Computed values

DFT (LDA) gives the antipolar Pbca phase of ZrO2 with 6.25% cation-site La and 3.12% anion-site F substitution (fully relaxed Zr30La2O62F2 supercell, one special quasi-random structure) (remark: not checked against measurements) a smallest of the three pseudocubic lattice parameters of 5.035 Å, a pseudocubic lattice parameter bpc, with apc ≤ bpc ≤ cpc of 5.081 Å and a length of the longest pseudocubic cell edge of 5.231 Å.

DFT (LDA) predicts that orthorhombic antipolar Hf0.25Zr0.75O2 (space group No. 61, Pbca) containing scandium on 12.5% of its cation sites and charge-balancing oxygen vacancies on 3.12% of its O sites (fully relaxed Zr21Hf7Sc4O62 supercell, one special quasi-random structure) (remark: not checked against measurements) has a smallest of the three pseudocubic lattice parameters of 4.988 Å, a pseudocubic lattice parameter bpc, with apc ≤ bpc ≤ cpc of 5.049 Å and a length of the longest pseudocubic cell edge of 5.157 Å.

DFT (r2SCAN) gives monoclinic (P21/c) HfO2 with Ba on 6.25% of the cation sites and Ta on 12.5% of the cation sites (stress-free, one quasi-random Hf26Ta4Ba2O64 cell) (remark: not checked against measurements) a smallest of the three pseudocubic lattice parameters of 5.147 Å, a pseudocubic lattice parameter bpc, with apc ≤ bpc ≤ cpc of 5.196 Å and a length of the longest pseudocubic cell edge of 5.421 Å.

DFT (PBEsol) predicts that antipolar orthorhombic (Pbca) HfO2 with Ce on 12.5% of the cation sites (clamped to the polar phase's (111) plane at 0% biaxial strain, in its own lowest orientation, one quasi-random Hf28Ce4O64 cell) (remark: not checked against measurements) has a smallest of the three pseudocubic lattice parameters of 5.064 Å, a pseudocubic lattice parameter bpc, with apc ≤ bpc ≤ cpc of 5.106 Å and a length of the longest pseudocubic cell edge of 5.256 Å.

DFT (r2SCAN) predicts that antipolar orthorhombic (Pbca) Hf0.5Zr0.5O2 with Tm on 12.5% of the cation sites and compensating vacancies on 3.12% of the O sites (stress-free, one quasi-random Hf14Zr14Tm4O62 cell) (remark: not checked against measurements) has a smallest of the three pseudocubic lattice parameters of 5.069 Å, a pseudocubic lattice parameter bpc, with apc ≤ bpc ≤ cpc of 5.133 Å and a length of the longest pseudocubic cell edge of 5.263 Å.

DFT (PBEsol) gives polar o-Hf0.5Zr0.5O2 with 3.12% of the cations replaced by Sr and 1.56% of the O sites left vacant as compensation (epitaxially strained to the (001) plane of the polar phase at +1% biaxial strain, in its own lowest-energy orientation, single Zr16Hf15SrO63 SQS) (remark: not checked against measurements) a smallest of the three pseudocubic lattice parameters of 5.018 Å, a pseudocubic lattice parameter bpc, with apc ≤ bpc ≤ cpc of 5.090 Å and a length of the longest pseudocubic cell edge of 5.305 Å.

r2SCAN+rVV10 predicts that polar o-ZrO2 with 6.25% of the cations replaced by La and 1.56% of the O sites left vacant as compensation (epitaxially strained to the (111) plane of the polar phase at 0% biaxial strain, in its own lowest-energy orientation, single Zr30La2O63 SQS) (remark: not checked against measurements) has a smallest of the three pseudocubic lattice parameters of 5.088 Å, a pseudocubic lattice parameter bpc, with apc ≤ bpc ≤ cpc of 5.134 Å and a length of the longest pseudocubic cell edge of 5.297 Å.

DFT (LDA) predicts that the antipolar Pbca phase of Hf0.25Zr0.75O2 with 6.25% Si substitution on the cation sublattice (fully relaxed Zr23Hf7Si2O64 supercell, one special quasi-random structure) (remark: not checked against measurements) has a smallest of the three pseudocubic lattice parameters of 4.961 Å, a pseudocubic lattice parameter bpc, with apc ≤ bpc ≤ cpc of 5.017 Å and a length of the longest pseudocubic cell edge of 5.163 Å.

DFT (r2SCAN) gives tetragonal (P42/nmc) HfO2 with Na on 6.25% of the cation sites and compensating vacancies on 4.69% of the O sites (stress-free, one quasi-random Hf30Na2O61 cell) (remark: not checked against measurements; the tetragonal cell is distorted, and is tetragonal only on average) a smallest of the three pseudocubic lattice parameters of 5.090 Å, a pseudocubic lattice parameter bpc, with apc ≤ bpc ≤ cpc of 5.098 Å and a length of the longest pseudocubic cell edge of 5.132 Å.

DFT (PBEsol) predicts that scandium and vanadium co-doped ZrO2, antipolar orthorhombic phase (Pbca), at 3.12% and 3.12% of cation sites, respectively (fully relaxed Zr30ScVO64 supercell, one special quasi-random structure) (remark: not checked against measurements) has a smallest of the three pseudocubic lattice parameters of 5.009 Å, a pseudocubic lattice parameter bpc, with apc ≤ bpc ≤ cpc of 5.063 Å and a length of the longest pseudocubic cell edge of 5.236 Å.

DFT (PBEsol) predicts that orthorhombic antipolar Hf0.25Zr0.75O2 (space group No. 61, Pbca) containing strontium on 6.25% of its cation sites and charge-balancing oxygen vacancies on 3.12% of its O sites (fully relaxed Zr23Hf7Sr2O62 supercell, one special quasi-random structure) (remark: not checked against measurements) has a smallest of the three pseudocubic lattice parameters of 5.018 Å, a pseudocubic lattice parameter bpc, with apc ≤ bpc ≤ cpc of 5.117 Å and a length of the longest pseudocubic cell edge of 5.268 Å.

DFT (LDA) predicts that polar Pca2₁ ZrO2 with cation-site fractions of 6.25% Al and 6.25% Ta (epitaxially strained to the (001) plane of the polar phase at -2% biaxial strain, in its own lowest-energy orientation, single Zr28Al2Ta2O64 SQS) (remark: not checked against measurements) has a smallest of the three pseudocubic lattice parameters of 4.877 Å, a pseudocubic lattice parameter bpc, with apc ≤ bpc ≤ cpc of 5.103 Å and a length of the longest pseudocubic cell edge of 5.220 Å.